Simulation summary

When cubic Ag3Pt [Pm-3m, cubic] is calculated with DFT-PBE (remark: doubtful), the electronic DOS in a window of about ±0.2 eV centered on the Fermi energy is 0.289 states/eV per atom.

When Ga3Pb2S2 [R-3m] is calculated with DFT-PBEsol, the cell volume per atom is 22 Å³/atom.

When Tl2SrPbI6 [C2/m] is calculated with DFT-PBEsol, the hole eff. mass (directional harmonic avg.) is 1.308 m_e.

We ran optB88-vdW on trigonal NbS5Se3Sn3 [P3m1, trigonal] and found that its ΔE_f is -0.3 eV per atom.

When trigonal CGe2Pb [P3m1, trigonal] is calculated with r2SCAN+rVV10, the ΔE_f is 0.5 eV per atom.

We ran HSE06@PBE on trigonal SSe2TeZn4 [P3m1, trigonal] ((0001) in-plane biaxial strain of +2%) and found that its calculated minimum direct band gap is 1.258 eV.

We ran DFT (LDA) on InN (indium mononitride) ((0001) in-plane biaxial strain of +2%) (remark: doubtful: it includes the strain energy of another functional's geometry) and found that its strain energy per atom is 12.22 meV per atom.

When tetragonal GaSeTeTl [P4mm, tetragonal] (under 2 GPa) is calculated with DFT-PBEsol, the electronic DOS in a window of about ±0.2 eV centered on the Fermi energy is 0.441 states/eV per atom.

We ran DFT-PBE on TaNbCN [C2] and found that its ΔE_f is -0.7 eV per atom.

When trigonal HgMgSe2 [P3m1, trigonal] (under 1 GPa) is calculated with DFT-PBE, the cell volume per atom is 28 Å³/atom.

When beta-silver monoiodide is calculated with DFT (LDA), the elastic modulus C33 is 55.85 GPa, the elastic modulus C44 is 4.40 GPa, the VRH Poisson's ratio is 0.437, the polycrystalline longitudinal sound velocity is 2.843 km s⁻¹, the polycrystalline shear wave velocity is 0.950 km s⁻¹ and the Debye temperature (elastic) is 100.6 K. Experiment gives it a C33 of 35.4 GPa (β, single crystal, 298 K, constant electric field), a C44 of 3.7 GPa (wurtzite, 298 K), a Poisson's ratio of 0.4 (β) and a Debye temperature of 116 K (β, single crystal). Experiment gives AgI (B3, F-43m) a transverse speed of sound of 0.86 km/s (polycrystal). Experiment gives AgI (phase not stated) a longitudinal speed of sound of 2.29 km/s (298 K).

We ran MACE-MPA-0 (machine-learned potential) on tetragonal Al2AsSb [P-4m2, tetragonal] ((001) in-plane biaxial strain of +1%) and found that its lowest zone-center optical phonon frequency (negative if imaginary) is 81.35 cm-1.